Calculated properties

We ran DFT-r2SCAN on a Zn atom (bonded to 4 O; 2.54 Å from the defect) at interstitial H (charge -1; as a hydroxyl; nearest metals Zn at 2.2 Å, Zn at 2.4 Å, Zn at 2.5 Å, Zn at 2.5 Å and Zn at 2.6 Å) in a-In-Zn-O (cation ratio In:Zn = 1:2) (remark: such values missed their lab check; a learned potential made the glass; it may ionize in a larger cell; metals trap two of the electrons, and in HSE06 such forms are almost never as stable as charge +1; includes a lasting rearrangement of the glass) and found that its ⁶⁷Zn quadrupole coupling constant (C_Q) is 19.5 MHz and its quadrupolar asymmetry parameter η_Q is 0.74.
We ran LAK on r²SCAN geometries on a Zn atom (bonded to 4 O; 3.20 Å from the defect) at interstitial H (charge -1; as H on metal; nearest metals Zn at 1.7 Å, Zn at 1.8 Å, Zn at 2.9 Å, Zn at 3.0 Å and Ga at 3.1 Å) in a-Ga-Zn-O (cation ratio Ga:Zn = 1:5) (remark: such values missed their lab check; a learned potential made the glass; usually not the lowest form at this charge) and found that its ⁶⁷Zn quadrupole coupling constant (C_Q) is -27.4 MHz.
When a Zn atom (bonded to 6 O; to 5 O without the defect; 2.46 Å from the defect) at interstitial H (charge -1; as a hydroxyl; nearest metals Zn at 2.2 Å, Zn at 2.5 Å, Ga at 2.7 Å, Ga at 2.8 Å and Ga at 3.0 Å) in a-Ga-Zn-O (cation ratio Ga:Zn = 1:1) is calculated with HSE06 on r²SCAN geometries (remark: such values missed their lab check; a learned potential made the glass; metals trap two of the electrons), the ⁶⁷Zn quadrupole coupling constant (C_Q) is 23.5 MHz.
We ran HSE06 on r²SCAN geometries on a Zn atom (neighbours O at 1.94, 1.97, 1.97 and 1.99 Å; nearest metal Zn at 2.76 Å; 2.33 Å from the defect) at interstitial H (charge +1; as a hydroxyl; nearest metals Zn at 2.3 Å, Zn at 2.3 Å, Zn at 2.6 Å, Zn at 2.6 Å and Zn at 2.7 Å) in a-In-Zn-O (cation ratio In:Zn = 1:5) (remark: such values missed their lab check; a learned potential made the glass) and found that its ⁶⁷Zn quadrupole coupling constant (C_Q) is 13.5 MHz and its quadrupolar asymmetry parameter η_Q is 0.66.
When a Zn atom (bonded to 4 O; 3.25 Å from the defect) at interstitial H (charge +1; as a hydroxyl; nearest metals Ga at 2.4 Å, Ga at 2.4 Å, Ga at 2.7 Å, In at 3.1 Å and Ga at 3.1 Å) in amorphous In-Ga-Zn oxide (In:Ga:Zn = 1:4:1) is calculated with HSE06 on r²SCAN geometries (remark: such values missed their lab check; a learned potential made the glass), the ⁶⁷Zn quadrupole coupling constant (C_Q) is 20.9 MHz.
We ran HSE06 on r²SCAN geometries on a Zn atom (neighbours O at 1.91 and 1.94 Å; H at 1.55 Å; nearest metal Zn at 2.95 Å; 1.55 Å from the defect) at an O vacancy with one H 2.1 Å away (charge -1; as H on metal; the missing O was bonded to 1 Ga and 3 Zn; the metals nearest to the vacant site are Ga at 1.7 Å, Zn at 1.8 Å, Zn at 2.0 Å, Zn at 2.6 Å and Zn at 2.7 Å) in a-InGaZnO4 obtained at a quenching rate of 270 K ps⁻¹ (remark: such values missed their lab check; a learned potential made the glass; it may ionize in a larger cell; metals trap two of the electrons, and in HSE06 such forms are almost never as stable as charge +1; includes a lasting rearrangement of the glass) and found that its ⁶⁷Zn quadrupole coupling constant (C_Q) is 54.3 MHz and its quadrupolar asymmetry parameter η_Q is 0.46.
We ran DFT-r2SCAN on a Zn atom (bonded to 4 O; 3.57 Å from the defect) at an O vacancy holding one H (charge +1; as H on metal; the missing O was bonded to 3 Ga; nearest metals Ga at 1.8 Å, Ga at 1.9 Å, Ga at 2.5 Å, Zn at 3.4 Å and Zn at 3.6 Å) in a-Ga-Zn-O (cation ratio Ga:Zn = 1:2) (remark: such values missed their lab check; a learned potential made the glass; includes a lasting rearrangement of the glass) and found that its ⁶⁷Zn quadrupole coupling constant (C_Q) is 26.1 MHz and its quadrupolar asymmetry parameter η_Q is 0.44.
We ran LAK on r²SCAN geometries on a Zn atom (bonded to 4 O; 3.56 Å from the defect) at interstitial H (charge -1; as H on metal; nearest metals In at 1.8 Å, In at 1.9 Å, Zn at 2.9 Å, Zn at 3.0 Å and Zn at 3.2 Å) in amorphous In-Zn oxide (In:Zn = 1:1) (remark: such values missed their lab check; a learned potential made the glass; usually not the lowest form at this charge) and found that its ⁶⁷Zn quadrupole coupling constant (C_Q) is 23.8 MHz.
When a Zn atom (bonded to 4 O; 2.76 Å from the defect) at an O vacancy holding one H (charge -1; as H on metal; the missing O was bonded to 2 In and 2 Ga; nearest metals Ga at 1.6 Å, In at 2.1 Å, Ga at 2.2 Å, In at 2.8 Å and Zn at 3.4 Å) in In-Ga-Zn oxide (amorphous, 3:2:1 metal atomic ratio) is calculated with HSE06 on r²SCAN geometries (remark: such values missed their lab check; a learned potential made the glass; it may ionize in a larger cell; metals trap two of the electrons, and in HSE06 such forms are almost never as stable as charge +1), the ⁶⁷Zn quadrupole coupling constant (C_Q) is 11.2 MHz.
When a Zn atom (bonded to 4 O; 3.38 Å from the defect) at an O vacancy with two H 3.4 and 5.8 Å away (charge +2; as one H on metal and a hydroxyl; the missing O was bonded to 2 Ga and 1 Zn; the metals nearest to the vacant site are Ga at 1.7 Å, Ga at 2.0 Å, Zn at 2.2 Å, Ga at 3.3 Å and Zn at 3.4 Å) in amorphous Ga-Zn oxide (Ga:Zn = 2:1) is calculated with LAK on r²SCAN geometries (remark: such values missed their lab check; a learned potential made the glass; includes a lasting rearrangement of the glass), the ⁶⁷Zn quadrupole coupling constant (C_Q) is 15.0 MHz.
We ran HSE06 on r²SCAN geometries on a Zn atom (with a share of the trapped electrons; neighbours O at 1.99, 2.13 and 2.15 Å; H at 2.20 Å; nearest metal Zn at 2.53 Å; 1.63 Å from the defect) at an O vacancy holding one H (charge -1; as H on metal; the missing O was bonded to 1 In, 1 Ga and 2 Zn; nearest metals Zn at 1.6 Å, Zn at 1.8 Å, Ga at 2.2 Å, In at 2.3 Å and Zn at 2.6 Å) in In-Ga-Zn oxide (amorphous, 1:3:6 metal atomic ratio) (remark: such values missed their lab check; a learned potential made the glass; it may ionize in a larger cell; metals trap two of the electrons, and in HSE06 such forms are almost never as stable as charge +1; the sign means little, as η is near 1) and found that its ⁶⁷Zn quadrupole coupling constant (C_Q) is 22.6 MHz and its quadrupolar asymmetry parameter η_Q is 0.95.
When a Zn atom (bonded to 4 O; 3.58 Å from the defect) at interstitial H (charge -1; as a hydroxyl; nearest metals Zn at 2.5 Å, Zn at 2.7 Å, Zn at 2.8 Å, Zn at 2.8 Å and Ga at 3.0 Å) in In-Ga-Zn oxide (amorphous, 1:1:4 metal atomic ratio) is calculated with LAK on r²SCAN geometries (remark: such values missed their lab check; a learned potential made the glass; metals trap two of the electrons, and in HSE06 such forms are almost never as stable as charge +1), the ⁶⁷Zn quadrupole coupling constant (C_Q) is 23.8 MHz.
We ran DFT-r2SCAN on a Zn atom (bonded to 4 O; 3.89 Å from the defect) at interstitial H (charge -1; as H on metal; nearest metals Zn at 1.6 Å, Zn at 1.7 Å, In at 3.0 Å, Zn at 3.0 Å and In at 3.1 Å) in a-In-Zn-O (cation ratio In:Zn = 1:3) (remark: such values missed their lab check; a learned potential made the glass; the structure isn't a minimum in HSE06; usually not the lowest form at this charge) and found that its ⁶⁷Zn quadrupole coupling constant (C_Q) is -17.5 MHz and its quadrupolar asymmetry parameter η_Q is 0.56.
We ran LAK on r²SCAN geometries on a Zn atom (bonded to 4 O; 2.40 Å from the defect) at interstitial H (charge +1; as a hydroxyl; nearest metals Zn at 2.4 Å, Zn at 2.5 Å, Zn at 2.5 Å, In at 2.6 Å and In at 3.0 Å) in In-Ga-Zn oxide (amorphous, 2:1:2 metal atomic ratio) (remark: such values missed their lab check; a learned potential made the glass; includes a lasting rearrangement of the glass) and found that its ⁶⁷Zn quadrupole coupling constant (C_Q) is 20.9 MHz.